Simulation summary

Task: estimate the r2SCAN+rVV10 result for Ag2PS3 [P312].
Answer: ΔE_f -0.2 eV/atom

Task: estimate the PBE result for Pb2SiO4 [P-421m].
Answer: ΔE_f -1.8 eV/atom
As measured, Pb2SiO4 (phase not stated) has a formation enthalpy of -1363.1 kJ/mol (298 K).

Q: What does r2SCAN+U give for CoF3 [C2/c]?
A: The ΔE_f is -2.1 eV/atom.
Experiment gives CoF3 (R-3c) a formation enthalpy of -193.8 kcal/mol (298 K).

Q: What does r2SCAN give for GdThN2 [R-3m]?
A: The ΔE_f is -1.8 eV/atom.

Task: estimate the r2SCAN result for Na3W2Mo2O13 [I4/mmm].
Answer: ΔE_f -2.2 eV/atom

Q: What does PBE give for half-Heusler ThPtSn?
A: The ΔE_f is -1.1 eV/atom.

Q: What does r2SCAN give for SbBO3 [P21/c] (no spin)?
A: The ΔE_f is -1.9 eV/atom.

Q: What does r2SCAN give for ThCoC [P42/mmc]?
A: The ΔE_f is -0.3 eV/atom.

Task: estimate the r2SCAN result for BeAlON [Pca21].
Answer: ΔE_f -2.2 eV/atom

Task: estimate the r2SCAN+rVV10 result for TlGa4AsP4 [R3m].
Answer: ΔE_f -0.3 eV/atom

Q: What does r2SCAN+rVV10 give for Na2PbCl6 [P21/c]?
A: The ΔE_f is -1.5 eV/atom.

Q: What does PBEsol give for KV2F6 [P4/mmm]?
A: The ΔE_f is -2.8 eV/atom.

Q: What does r2SCAN give for Y2Co15Cu2 [C2/m]?
A: The ΔE_f is 0.0 eV/atom.

Task: estimate the r2SCAN+U result for K3Ru2Cl9 [R3].
Answer: ΔE_f -1.4 eV/atom

Q: What does PBE give for KEuGeS4 [P21]?
A: The ΔE_f is -1.1 eV/atom.

Q: What does PBE give for Rb3P [P63/mmc]?
A: The ΔE_f is -0.2 eV/atom.